Rb2SnAs2 in Ibam | r2SCAN + spin-orbit coupling (remark: The undoped crystal's own electrons and holes change the coefficient by 10 μV/K or more up to 10¹⁸ per cm³ at 900 K, and the second set's often at heavier doping and lower temperature too. Those values hang on the gap, and on giving electrons and holes the same relaxation time. r2SCAN usually makes a gap too narrow. HSE06 gives these bands a gap of 1.59 eV) | a-axis electrical conductivity per relaxation time σ/τ of the undoped material at 600 K: 9.3e-06 ×10¹⁸ per Ω m s | a-axis electrical conductivity per relaxation time σ/τ of the undoped material at 900 K: 0.0011 ×10¹⁸ per Ω m s | σ_bb/τ at zero doping and T = 600 K: 1.2e-05 ×10¹⁸ per Ω m s | σ_bb/τ at zero doping and T = 900 K: 0.0013 ×10¹⁸ per Ω m s | intrinsic σ/τ along c at 600 K: 3.8e-05 ×10¹⁸ per Ω m s | intrinsic σ/τ along c at 900 K: 0.0059 ×10¹⁸ per Ω m s
BaPt(SO₄)₂ in C2/m, p-type conduction | HSE06 + spin-orbit coupling (remark: The holes are so heavy that they may hop rather than move in bands, which the calculation assumes) | thermoelectric power (TEP) at 300 K with doping of 1e+18 per cubic centimetre: 752 μV K⁻¹ | thermoelectric power (TEP) at 300 K with doping of 1e+19 per cubic centimetre: 554 μV K⁻¹ | thermoelectric power (TEP) at 300 K with doping of 1e+20 per cubic centimetre: 355 μV K⁻¹ | thermoelectric power (TEP) at 300 K with doping of 1e+21 per cubic centimetre: 151 μV K⁻¹
Ca2CuF8 in C2/m | HSE06 | optical dielectric constant: 2.97 | optical refractive index: 1.72 | birefringence: 0.148 | reflectance in the transparent region below the gap: 0.070 | electronic polarizability: 13.4 Å³ per formula unit
Hf₃C₂N in P3̄m1 | r2SCAN | ħω_p: 5.5 eV | root-mean-square Fermi velocity: 0.98 ×10⁶ m/s | spin-summed density of states at the Fermi energy: 0.15 per eV per atom | λ_ep: 0.29 | transport e-ph coupling strength (λ_tr): 0.34 | phonon energy at 50% of the integrated transport EPC strength λ_tr: 26 meV